Simulation summary

| Crystal | Method | Debye temperature (ΘD) [K] | expt. |
|---|---|---|---|
| hexagonal close-packed Ru | HSEsol | 613 | Debye temperature 600 K (hexagonal) |
| rock-salt EuS | r2SCANh | 286 | Debye temperature 276 K (NaCl type, from elastic constants) |